compound & system & functional & remark & result \\
\hline
V_N+Cl defect near the interface of a pseudomorphic Al$_{0.25}$Ga$_{0.75}$N film on GaN(0001) & 1.6 Å into the GaN from its (0001) gallium-face interface with Al$_{0.25}$Ga$_{0.75}$N (interface 1) & HISS & one site in one model; not checked against measurements & energy required to remove the Cl atom to a free neutral atom at fixed defect charge +2 4.14 eV; binding energy with respect to free atomic chlorine (positive if favorable) for a Fermi level at the GaN valence band edge 3.23 eV; energy cost of removing the bound Cl as a free atom with E$_{F}$ at mid-gap of GaN 2.97 eV; binding energy relative to an isolated Cl atom with the Fermi level at the conduction band minimum of GaN (positive = bound) 0.09 eV \\
Cl added to a Si dangling bond backed by two C and one N, near the interface between nitrided SiO$_{2}$ and the (11$\bar{2}$0) face of 4H-SiC & 0.7 Å into the 4H-SiC from interface 1 & HSE06 & one site in one model; the site was built around H, so may be tight; a lower structure may be missing; includes a wider rearrangement of the stack; not checked against measurements & energy required to remove the Cl atom to a free neutral atom at fixed defect charge 0 4.54 eV; Cl binding energy E$_{B}$ w.r.t. the free atom in the p-type limit (E$_{F}$ at the VBM of 4H-SiC, positive means bound) 3.15 eV; Cl binding energy relative to the gas-phase atom (positive when bound, E$_{F}$ midway between the VBM and CBM of 4H-SiC) 4.54 eV; binding energy relative to an isolated Cl atom with the Fermi level at the conduction band minimum of 4H-SiC (positive = bound) 4.16 eV \\
As dangling bond (backed by one As, one Ga and one In) with added Cl near the interface of Al$_{2}$O$_{3}$ on As-terminated In$_{0.5}$Ga$_{0.5}$As(001) & 1.3 Å inside In$_{0.5}$Ga$_{0.5}$As from interface 2, where its bottom As-terminated (001) surface meets Al$_{2}$O$_{3}$ & HSE06 & one site in one model; the site was built around H, so may be tight; a lower structure may be missing; the passivant doesn't stay bonded at the defect; the defect moves or rebonds away from this site; not checked against measurements & energy required to remove the Cl atom to a free neutral atom at fixed defect charge -1 2.32 eV; energy cost of removing the bound Cl as a free atom with E$_{F}$ at mid-gap of In$_{0.5}$Ga$_{0.5}$As 2.32 eV; binding energy relative to an isolated Cl atom with the Fermi level at the conduction band minimum of In$_{0.5}$Ga$_{0.5}$As (positive = bound) 2.33 eV \\
V_O–Cl complex near the a-HfO$_{2}$/a-SiO$_{2}$ interface & within non-crystalline HfO$_{2}$, 0.3 Å from interface no. 1 & HSE06 & one site in one model; not checked against measurements & energy required to remove the Cl atom to a free neutral atom at fixed defect charge +1 4.21 eV; energy required to remove the Cl atom to a free neutral atom at fixed defect charge 0 1.63 eV; binding energy of Cl relative to a free Cl atom (positive if bound), Fermi level at the CBM of amorphous HfO$_{2}$ 4.35 eV \\
silicon dangling bond back-bonded to three O atoms with an Cl atom added, near the interface of SiO$_{2}$ on silicon(001) (model 2) & within non-crystalline SiO$_{2}$, 2.6 Å from interface no. 1 & HISS & one site in one model; its depth differs with its charge; the site was built around H, so may be tight; a lower structure may be missing; not checked against measurements & binding energy E$_{b}$ with respect to a free Cl atom (E$_{F}$ at the Si VBM, E$_{b}$ > 0 if bound) 4.57 eV \\